Calculated properties

Al0.67Sc0.33N:La (8.33 cat%), layered hexagonal structure with the layers fixed flat, clamped to the wurtzite phase's (0001) plane at +3% biaxial strain, one quasi-random Al28Sc16La4N48 cell by r2SCAN+rVV10 => average effective coordination number of N 3.8, average bond length l_av of N 1.990 Å
the aqueous cleavage of the Si-O bond of Si(OH)2(O⁻)-OSiH3 (a cluster model of SiO2 in an alkali) by H3PO4, 3 further explicit waters, etchant at 1 mol/L, associative path by ωB97M-V/SMD//B3LYP-D4 (remark: this method missed its lab check) => Gibbs free energy of the reactant complex relative to the separated reactants at 25 °C -60.8 kJ mol⁻¹, relative Gibbs energy of TS1 (Si-O formation, 25 °C, separated reactants taken as zero) -26.0 kJ mol⁻¹, G(adduct intermediate) − G(separated reactants) at 25 °C -26.5 kJ mol⁻¹, ΔG‡ of the second TS (Si–O scission with H transfer, 25 °C) measured from the separated reactants 3.3 kJ mol⁻¹, ΔG of the product complex vs. separated reactants (25 °C) -45.1 kJ mol⁻¹
an isolated pair of neutral S and Nb atoms, lowest electronic state found, the interaction energy over the bare nuclei's repulsion by scalar-relativistic r2SCAN (remark: not checked against measurements) => Coulomb screening function at an internuclear distance of 0.5 Å 0.0649, Coulomb screening function at an internuclear distance of 0.6 Å 0.0446, Coulomb screening function at an internuclear distance of 0.7 Å 0.0322, Coulomb screening function at an internuclear distance of 0.8 Å 0.0236, Coulomb screening function at an internuclear distance of 0.9 Å 0.0170, Coulomb screening function at an internuclear distance of 1 Å 0.0120
slab of Si0.5Ge0.5(100)-(2×1) with one Cl at each end of every surface dimer, recoil ejection of SiCl from the surface, kick along the outward normal to the group SiCl as a whole, which has 1 Si-Si and 2 Si-Ge bonds to the surface and whose Si lies 2.05 Å below the highest atom, 1.22 nm² cell at 0 K, one trajectory after a recoil of 7.958 eV by r2SCAN molecular dynamics => potential energy gain after 125.78 fs 6.05 eV, potential energy gain after 156.07 fs 6.19 eV, potential energy gain after 190.86 fs 6.56 eV
β-Si3N4(0001) with 6.0 NH2 and 6.0 NH per nm², band of the symmetric N-H stretch of hydrogen-bonded NH2 bonded to Si (the higher in wavenumber of 2 such; 2 modes per cell) at the reacting site after the step N-MoF5* + N2H4 → N-MoF4(NHNH2)* + HF (earlier: MoF6 binds at N-H and loses F as HF; one surface proton had also moved), 1.5 nm² cell by r2SCAN+rVV10 (remark: such values missed their lab check in r2SCAN+rVV10; the product may have lower forms) => intensity-weighted ⟨ν̃_harm⟩ 3519 cm⁻¹, harmonic freq. (deuterated, H → D) 2549 cm⁻¹
bare TiN(100) slab, reaction [C4H9O3P]H* + HfCl4 → [C4H9O3P]HfCl3* + HCl at a full inhibitor layer of butylphosphonic acid (bound by BuPO3H2 → PC4H10O3* + ½ H2; 5.6 per nm²), less one molecule per cell,, 1.78 nm² cell by r2SCAN+rVV10 (remark: not checked against measurements; an unconfirmed saddle) => energy of the transition state with respect to the separated reactants 1.21 eV, activation energy E_a referenced to the adsorbed state 1.69 eV
HCO adsorbed on Ru(0001) precovered with 9.8 CO per nm², 1.02 nm² cell by rev-vdW-DF2 (remark: this method missed its lab check on clean surfaces) => ΔE_form with CH4, H2O and H2 gases as the energy reference 1.31 eV
a-SiC:H with 42 at.% H (modeled as Si40C44H60), reaction Si-H + HCl → Si-Cl + H2 of one molecule with one Si-H bond, at one 1.48 Å bond picked as typical, with the attacked Si bonded to H at 1.48, C at 1.92, C at 1.93 and C at 2.03 Å, and the leaving H to 1 Si by r2SCAN on r2SCAN+rVV10 geometries (remark: not checked against measurements; the glass is a bond-switching model) => ΔE(free molecule + empty glass → pre-reaction complex) 0.55 eV
amorphous In-Zn-O with In:Zn = 1:2, O atom (bonded to 3 In and 1 Zn; 3.94 Å from the defect) at interstitial H (charge -1; as a hydroxyl; nearest metals In at 2.6 Å, Zn at 2.7 Å, In at 2.8 Å, Zn at 2.8 Å and Zn at 2.9 Å) by r²SCAN (remark: not checked against measurements; a learned potential made the glass; metals trap two of the electrons, and in HSE06 such forms are almost never as stable as charge +1; includes a lasting rearrangement of the glass; without the cell's charged background, about 0.2 eV higher per unit of positive charge; with the core hole its sign may differ) => ΔE_B(O 1s, initial state) with respect to the pristine-film O average -0.07 eV, defect-induced initial-state shift in the O 1s binding energy of the same atom 0.09 eV
adsorbed CCHC on Ir(111) by rev-vdW-DF2 => adsorbate net charge from Bader charge analysis -0.66 e, ΔΦ_ads at an area of 1.03 nm² per adsorbate -0.34 eV, highest-frequency harmonic mode of the adsorbate 3066 cm⁻¹
gas-phase dissociation SiF2(OMe)⁻ → SiF(OMe) + F⁻ by ωB97M-V//ωB97X-D3(BJ) (remark: not checked against measurements) => dissociation energy D_0 3.13 eV
gas-phase dissociative ionization e⁻ + SiCl3(OMe) → SiCl3 + OCH3⁺ (rearranged) + 2 e⁻ by ωB97M-V//ωB97X-D3(BJ) (remark: not checked against measurements) => thermochemical threshold at 0 K 12.20 eV
perovskite-phase RbTaO3, stress-free, space group Amm2, pseudocubic axes a ≤ b ≤ c, single domain at 0 K and fixed strain by r2SCAN+rVV10 with PBEsol's Born charges and ε∞ (remark: this method missed its lab check; functionals disagree on whether it's polar; the cell is polar, so this may be a frozen ferroelectric's response; one mode may be slightly unstable; the soft mode is very sensitive to the pseudopotentials) => large-signal permittivity along a over ±1 MV/cm 177, induced polarization along the a axis at E = 1 MV/cm 15.63 μC cm⁻², dielectric energy density under a field of 1 MV/cm applied along a 4.09 J/cm³
adsorbate-free Mo (110) facet, Cl atom (in Cl3Ti; bonded to Ti, and to Mo of the surface) of the adsorbed product of the step TiCl4 → TiCl3* + Cl*, coverage 0.89 per nm² by RPBE ΔSCF on r2SCAN+rVV10 geometries (remark: not checked against measurements; the product may have lower forms) => Cl 2p3/2 binding energy shift relative to Cl bonded to Ti in gas-phase TiCl4 (work function of the adsorbate-free surface added) -2.40 eV
amorphous In-Ga-Zn oxide (In:Ga:Zn = 5:1:3), O atom (neighbours Zn at 1.96 Å (which has 4 O), Zn at 2.09 Å (5 O), In at 2.16 Å (6 O), In at 2.18 Å (6 O)), defect-free, quenched sample 1 by r²SCAN (remark: not checked against measurements; a learned potential made the glass) => ΔE_B(O 1s, initial state) with respect to the pristine-film O average 0.15 eV
methylated amorphous SiO2 (a model of SiOCH), with 2.8 Si-CH3 and 1.4 OH per nm², carrying the product of O-H* + MoOF4 → O-MoOF3* + HF, reaction MoOF3* + H2 → MoHF3(OH)*, 1.45 nm² cell by rev-vdW-DF2//r2SCAN+rVV10 (remark: not checked against measurements; one patch of a glass that a learned potential made; the reference surface relaxed to a lower form; the slab may have a lower form) => energy of the transition state with respect to the separated reactants 2.04 eV, reaction energy from the separated reactants to the adsorbed products 1.07 eV